DFT results

the gallium iridium oxide Ga2IrO6 [P4_2/mnm] (double counting: following, bands: pbesol, kelvin: 600) was studied in PBEsol+DMFT at 600 K, paramagnetic, where its calculated paramagnetic-phase band gap from dynamical mean-field theory equals 0.0 eV, its largest long-time local moment (z component, paramagnetic DMFT) equals 1.00 μB and its largest equal-time local moment ⟨m_z²⟩^(1/2) from dynamical mean-field theory (DMFT) equals 1.77 μB.

Within r2SCAN+DMFT at 600 K with a fixed double counting, paramagnetic, the Mn-Fe compound Mn7Fe [Fm-3m] is found to have a calculated paramagnetic-phase band gap from dynamical mean-field theory of 0.0 eV, a largest equal-time local moment ⟨m_z²⟩^(1/2) from dynamical mean-field theory (DMFT) of 3.09 μB and a long-time local moment from DMFT of 2.58 μB.

Mo6Fe7 [R-3m] (double counting: fixed, kelvin: 600) was studied in r2SCAN+DMFT at 600 K with a fixed double counting, paramagnetic, where its calculated paramagnetic-phase band gap from dynamical mean-field theory equals 0.0 eV.

the manganese aluminum boride Mn3Al2B2 [Cmmm] was studied in PBEsol+DMFT at 600 K with a fixed double counting, paramagnetic, where its calculated paramagnetic-phase band gap from dynamical mean-field theory equals 0.0 eV, its largest equal-time local moment ⟨m_z²⟩^(1/2) from dynamical mean-field theory (DMFT) equals 2.70 μB and its long-time local moment from DMFT equals 2.16 μB.

Ti5Ge3 [P63/mcm] was studied in PBEsol+DMFT at 600 K with a fixed double counting, paramagnetic, where its calculated paramagnetic-phase band gap from dynamical mean-field theory equals 0.0 eV, its DFT+DMFT mass enhancement factor equals 1.25, its electronic specific heat coefficient γ per formula unit from dynamical mean-field theory equals 16.1 mJ/(mol K²), its DMFT local moment μ_loc (instantaneous) equals 1.649 μB and its long-time local moment from DMFT equals 0.19 μB. Experimentally, Ti5Ge3 (P63/mcm) has a band gap of 0 eV (metallic, no gap).

Within PBEsol+DMFT at 600 K with a fixed double counting, paramagnetic, the titanium tantalum boride Ti2Ta3B6 [Amm2] (double counting: fixed, bands: pbesol, kelvin: 600) is found to have a calculated paramagnetic-phase band gap from dynamical mean-field theory of 0.0 eV, a DFT+DMFT mass enhancement factor of 1.10, an electronic specific heat coefficient γ per formula unit from dynamical mean-field theory of 5.2 mJ/(mol K²), a largest long-time local moment (z component, paramagnetic DMFT) of 0.10 μB and a largest equal-time local moment ⟨m_z²⟩^(1/2) from dynamical mean-field theory (DMFT) of 1.56 μB.

Within r2SCAN+DMFT at 600 K with a fixed double counting, paramagnetic, the hafnium zirconium nickel silicide Hf2ZrNi4Si4 [Immm] is found to have a calculated paramagnetic-phase band gap from dynamical mean-field theory of 0.0 eV, a DFT+DMFT mass enhancement factor of 1.13, an electronic specific heat coefficient γ per formula unit from dynamical mean-field theory of 4.1 mJ/(mol K²), a largest equal-time local moment ⟨m_z²⟩^(1/2) from dynamical mean-field theory (DMFT) of 0.98 μB and a largest long-time local moment (z component, paramagnetic DMFT) of 0.05 μB.

the Ti-Ta-Fe-Al compound TiTa2Fe8Al [P3m1] (double counting: fixed, bands: pbesol, kelvin: 600) was studied in PBEsol+DMFT at 600 K with a fixed double counting, paramagnetic, where its calculated paramagnetic-phase band gap from dynamical mean-field theory equals 0.0 eV, its largest long-time local moment (z component, paramagnetic DMFT) equals 1.94 μB and its largest equal-time local moment ⟨m_z²⟩^(1/2) from dynamical mean-field theory (DMFT) equals 2.43 μB.

Within r2SCAN+DMFT at 600 K with a fixed double counting, paramagnetic, the Mn-Fe-Al compound Mn2FeAl [Imm2] is found to have a calculated paramagnetic-phase band gap from dynamical mean-field theory of 0.0 eV and a largest equal-time local moment ⟨m_z²⟩^(1/2) from dynamical mean-field theory (DMFT) of 2.80 μB.

Within r2SCAN+DMFT at 600 K with a fixed double counting, paramagnetic, the manganese iron germanide MnFe6Ge6 [P6/mmm] is found to have a calculated paramagnetic-phase band gap from dynamical mean-field theory of 0.0 eV, a largest equal-time local moment ⟨m_z²⟩^(1/2) from dynamical mean-field theory (DMFT) of 3.75 μB and a largest long-time local moment (z component, paramagnetic DMFT) of 3.61 μB.

Within r2SCAN+DMFT at 600 K with a fixed double counting, paramagnetic, the Ti-Be-Bi compound Ti4BeBi2 [I4/mcm] is found to have a calculated paramagnetic-phase band gap from dynamical mean-field theory of 0.0 eV, a DFT+DMFT mass enhancement factor of 1.46, an electronic specific heat coefficient γ per formula unit from dynamical mean-field theory of 34.4 mJ/(mol K²), a largest equal-time local moment ⟨m_z²⟩^(1/2) from dynamical mean-field theory (DMFT) of 1.69 μB and a largest long-time local moment (z component, paramagnetic DMFT) of 0.42 μB.

dicobalt silicide [Pnma] (double counting: fixed, kelvin: 600) was studied in r2SCAN+DMFT at 600 K with a fixed double counting, paramagnetic, where its calculated paramagnetic-phase band gap from dynamical mean-field theory equals 0.0 eV and its largest long-time local moment (z component, paramagnetic DMFT) equals 0.24 μB. As measured, Co2Si (Pnma) has a band gap of 0 eV (metallic, no gap).